Calculated properties

β-phase Si3N4(0001) with 6.0 Si-H and 6.0 NH per square nanometre, etch step (*N)2(*NH)SiH + HF(g) + HF(g) → (*N)(*NH)SiHF + *NH + HF(g) (HF breaking the Si-N back bond (to *N), with a second HF as the proton's relay), 1.50 nm² slab model
functional: HSE06-D3(BJ)//r2SCAN+rVV10 with a ωB97M-V cluster correction
remark: not checked against measurements
co-adsorption energy of both molecules before reaction (negative if bound): -0.90 eV
reaction energy (from the separated reactants to the separated products): 0.01 eV
reaction energy (from the separated reactants to the adsorbed products, before desorption): -0.35 eV

α-cristobalite SiO2(101) with a single-silanol density of 4.9 nm⁻², reaction O-H* + Si(OMe)4 + NH3 → O-Si(OMe)3* + MeOH + NH3 (first ligand exchange), lateral cell size 1.63 nm²
functional: rev-vdW-DF2//r2SCAN+rVV10
remark: not checked against measurements
co-adsorption energy of both molecules before reaction (negative if bound): -1.66 eV
reaction energy (from the separated reactants to the separated products): -0.52 eV
reaction energy (from the separated reactants to the separated products, at the best site found): -0.80 eV
reaction energy (from the separated reactants to the adsorbed products, before desorption): -1.64 eV
desorption energy of both gaseous products: 1.12 eV

Si(111) with a monolayer of H (one on each outermost Si atom), etch step (*Si)GeCl3 + HF(g) + H2O(g) → *SiH + GeCl3F(g) + H2O(g) (HF breaking the last Ge-Si back bond, with H2O as the proton's relay), 1.15 nm² slab model
functional: RPBE//r2SCAN+rVV10
remark: not checked against measurements
co-adsorption energy of both molecules before reaction (negative if bound): -0.31 eV
reaction energy (from the separated reactants to the separated products): -0.24 eV
reaction energy (from the separated reactants to the adsorbed products, before desorption): -0.05 eV
desorption energy of both gaseous products: -0.19 eV

hydrogen-passivated Ge(100)-2×1 surface with one hydrogen atom on each dimer atom, etch step (*Ge)2(*GeH)GeH + H2O(g) + H2O(g) → (*Ge)2GeH(OH) + *GeH2 + H2O(g) (H2O breaking the Ge-Ge dimer bond, with a second H2O as the proton's relay), 1.28 nm² slab model
functional: HSE06-D3(BJ)//r2SCAN+rVV10 with a ωB97M-V cluster correction
remark: not checked against measurements
co-adsorption energy of both molecules before reaction (negative if bound): -0.62 eV